First-principles data

DFT-r2SCAN gives an In atom (bonded to 5 O; to 6 O without the defect; 3.78 Å from the defect) at an O vacancy holding one H (charge -1; as H on metal; the missing O was bonded to 1 In and 2 Zn; nearest metals Zn at 1.8 Å, In at 2.4 Å, Zn at 2.4 Å, In at 3.4 Å and Zn at 3.7 Å) in a-In-Zn-O (cation ratio In:Zn = 1:1) (remark: such values missed their lab check, which had only other elements; a learned potential made the glass; it may ionize in a larger cell; metals trap two of the electrons, and in HSE06 such forms are almost never as stable as charge +1) a ¹¹⁵In NMR quadrupolar coupling parameter C_Q of 190 MHz and an asymmetry parameter of the nuclear quadrupole interaction of 0.65.
DFT-r2SCAN predicts that an O atom (bonded to 2 In and 1 Ga; 3.26 Å from the defect) at an O vacancy (charge +2; the missing O was bonded to 2 In and 1 Ga; nearest metals Ga at 2.0 Å, In at 2.5 Å, In at 3.0 Å, In at 3.2 Å and Ga at 3.4 Å) in a-In-Ga-O (cation ratio In:Ga = 3:1) (remark: such values missed their lab check; a learned potential made the glass; includes a lasting rearrangement of the glass) has a ¹⁷O quadrupole coupling C_Q (eQV_zz/h) of 5.32 MHz and an asymmetry parameter of the nuclear quadrupole interaction of 0.70.
ωB97X-D3(BJ) gives the transition state of the gas-phase oxidative addition Rh(C2H4)2(acac) + PH3 → RhH(C2H4)2(acac)(PH2) (singlet path; acac: acetylacetonate) an imaginary frequency magnitude of 389 1/cm and a Hirshfeld fragment charge (first reactant) of 0.11 e.
DFT-r2SCAN predicts that an O atom (bonded to 2 In and 2 Zn; 3.37 Å from the defect) at an O vacancy holding two H (charge +2; as one H on metal and a hydroxyl; the missing O was bonded to 4 Zn; nearest metals Zn at 1.9 Å, Zn at 2.0 Å, Zn at 2.2 Å, Zn at 2.4 Å and Zn at 2.7 Å) in a-In-Zn-O (cation ratio In:Zn = 1:5) (remark: not checked against measurements; a learned potential made the glass; without the cell's charged background, about 0.2 eV higher per unit of positive charge; with the core hole its sign may differ) has an initial-state ΔBE(O 1s) vs. the O mean in the defect-free film of 0.21 eV and an initial-state oxygen 1s core-electron binding energy minus that of the same atom without the defect of -0.08 eV.